At the r²SCAN level, Ba2Pd8As (Amm2) shows a theoretical density of 9.10 g/cm³, a ΔE vs. competing phases of -8 meV/atom, a cohesive energy of the solid of 4.17 eV/atom and a DOS at EF of 0.46 per eV per atom.
At the r²SCAN level, CdNiSm4 (F-43m) shows a theoretical density of 7.96 g/cm³ and a DOS at EF of 0.74 per eV per atom.
According to r²SCAN, In3Pt4La2 (Cmce) has a theoretical density of 12.01 g/cm³, a ΔE vs. competing phases of 31 meV/atom, a cohesive energy of the solid of 5.14 eV/atom and a DOS at EF of 0.50 per eV per atom.
At the r²SCAN level, tI32-BaGe3 (non-spin-polarized) shows a theoretical density of 6.00 g/cm³, a cohesive energy of the solid of 3.74 eV/atom and a DOS at EF of 0.391 per eV per atom.
In the lab, AlF3 (R-3c) shows a density of 3.07 g/cm³ (288 to 298 K) and a cohesive energy of 2067.5 kJ/mol (298 K, standard enthalpy of atomisation). At the r²SCAN level, aluminium fluoride (C2/m) shows a theoretical density of 2.95 g/cm³, a ΔE vs. competing phases of 119 meV/atom and a cohesive energy of the solid of 5.31 eV/atom.
In experiments on GdCrO3 (Pnma), the density is 7.662 g/cm³ (perovskite, from unit-cell volume). At the r²SCAN+U level, orthorhombic gadolinium chromite shows a theoretical density of 7.63 g/cm³ and a ΔE vs. competing phases of -76 meV/atom.
According to r²SCAN, CeCu2Zn3 (P6/mmm) has a theoretical density of 7.83 g/cm³, a ΔE vs. competing phases of -38 meV/atom, a cohesive energy of the solid of 2.99 eV/atom and a DOS at EF of 0.62 per eV per atom.
When UN (cubic, Fm-3m) is measured, the density is 14.32 g/cm³ and the cohesive energy is 6.68 eV per atom (atomization enthalpy at 298 K, thermochemical cycle). According to r²SCAN, uranium nitride (R-3m) has a theoretical density of 14.14 g/cm³, a ΔE vs. competing phases of -113 meV/atom, a cohesive energy of the solid of 6.64 eV/atom and a DOS at EF of 0.60 per eV per atom.